Calculated properties

Calculations on tetragonal Ag1 Hf1 Zn1 [No. 107] with DFT (r2SCAN) yield an average volume per atom of 17.5 A^3/atom. Calculations on monoclinic Ca1 Cl1 In1 O2(100) surface [No. 12] (5.4 Å thick film) with HISS yield a calculated minimum direct band gap of 3.550 eV. With DFT (r2SCAN), we obtain for tetragonal Ga2 O1 Y4(100) surface [No. 139] (4.5 Å thick film) an EA of 2.60 eV. Calculations on the (110) surface of In3Se2S2 [C2/m] (7.4 Å film) with DFT (PBEsol) yield a N(E) within ~0.2 eV of E$_{F}$ of 0.390 states/eV per atom. With DFT (PBEsol), we obtain for orthorhombic Al4 Cu1 Ni1 Ru2 [No. 47] a N(E) within ~0.4 eV of E$_{F}$ of 0.309 states/eV per atom. Calculations on the (100) surface of BeP2 [P21/c] (7.9 Å film) with hybrid DFT (HSE06) yield an IP of 5.56 eV. With DFT (r2SCAN), we obtain for hexagonal Al2 Sc1 [No. 191] a lattice parameter a of 4.464 angstrom, a c-axis lattice parameter of 3.162 angstrom, a mass density of 3.010 g/cm³, an average nearest-neighbor distance ⟨d$_{NN}$⟩ of 2.726 angstrom and a min. internuclear distance of 2.577 angstrom. When Al2 Sc1 (Fd-3m) is measured, the density is 3.017 g/cm³ (X-ray density). Calculations on trigonal Ba3 Nb2 O9 Sr1 [No. 164] with DFT (r2SCAN) yield a calculated largest gap near E$_{F}$ of 3.447 eV and a calculated E$_{gap}$ (HOMO-LUMO) of 3.447 eV. Calculations on tetragonal Hf8 Os3 Ru1 Ti4 [No. 139] with SevenNet-l3i5 (machine-learned potential) yield a Θ$_{D}$ (elastic) of 178.1 K. With rMS-RPBEl, we obtain for SrZrPt2 [P4/mmm] (remark: doubtful: it includes the strain energy of another functional's geometry) a formation energy of -0.87 eV atom⁻¹. With hybrid DFT (HSE06), we obtain for a Vac$_\text{Co}^{0}$ center in a sheet of CoCl$_{3}$ (cobalt(III) chloride) (periodic cell with 32 atoms) an IP of 7.79 eV. With DFT (PBEsol), we obtain for orthorhombic Cu1 Hg1 I1 S1(010) surface [No. 33] (8.3 Å thick film) a surface formation energy of 0.26 J m⁻². Calculations on triclinic S1 Se3 Sn2 [No. 2] with HSE06+D3 yield a lattice parameter a of 6.794 angstrom, a lattice parameter b of 7.541 angstrom, a c-axis lattice parameter of 7.543 angstrom, a mass density of 5.309 g/cm³, an average nearest-neighbor distance ⟨d$_{NN}$⟩ of 2.633 angstrom and a mean interlayer spacing ⟨d⟩ of 6.430 angstrom. With hybrid DFT (HSE06), we obtain for trigonal Ni1 Pd1(11$\bar{2}$0) surface [No. 156] (7.9 Å thick film) a calculated VBM–CBM gap of 0.00 eV. With DFT (r2SCAN), we obtain for a La$_\text{Ga}^{0}$ center (4-fold site) in tetragonal Au4 Ga3 La2 Si1 [No. 115] (supercell size: 30 atoms, reference: pure elements) an E$_{f}$ of 0.95 eV. Calculations on a Se$_\text{S}$ center in tetragonal Ca1 Cu2 Ge1 S4 [No. 121] (site fraction 1/16) with r²SCAN+D3(BJ)-ATM (remark: doubtful: it includes the strain energy of another functional's geometry) yield a substitutional energy of 0.38 eV. With DFT (LDA), we obtain for the (100) facet of tetragonal ZrS (zirconium monosulfide) [No. 129] (5.4 Å thick film) a calculated VBM–CBM gap of 0.00 eV. Experiment gives bulk ZrS (NaCl type, Fm-3m) a band gap of 0 eV (a metal, no gap). Calculations on a neutral S vacancy (next to 1 S) in a sheet of AsS2 (30-atom cell) with DFT (r2SCAN) yield an IP of 5.64 eV. Calculations on cubic Al1 Li1 Mo1 Os1(110) surface [No. 216] (10.6 Å thick film) with vdW-DF-cx yield a N(E) within ~0.2 eV of E$_{F}$ of 0.636 states/eV per atom. With DFT (r2SCAN), we obtain for monoclinic Ca4 Mo1 O16 Se1 W2 [No. 3] a mass density of 5.133 g/cm³, an average nearest-neighbor distance ⟨d$_{NN}$⟩ of 1.871 angstrom, a lattice parameter a of 5.208 angstrom, a lattice parameter b of 11.43 angstrom, a c-axis lattice parameter of 5.213 angstrom and an angle β between the conventional lattice vectors a and c of 90.00 degrees. With DFT (r2SCAN), we obtain for orthorhombic Cu1 S1 Sb1(010) surface [No. 62] (4.0 Å thick film) a surface formation energy of 0.37 J m⁻². Calculations on tetragonal Eu1 Fe2 Si2 [No. 139] with PBEsol+U+SOC yield a total magnetic moment per atom of 1.43 Bohr magnetons per atom. Calculations on a Ti$_\text{V}$ center in orthorhombic Mg$_{3}$V$_{2}$O$_{8}$ (magnesium orthovanadate) [No. 64] (site fraction 1/4) with DFT (PBEsol) yield a substitutional energy of 0.93 eV. Calculations on Hf substituting for Zr (site 1 of 3) in Zr5Ga2C3 [C2/m] (1 in 15) with hybrid DFT (HSE06) yield a N(E) within ~0.4 eV of E$_{F}$ of 0.243 states/eV per atom.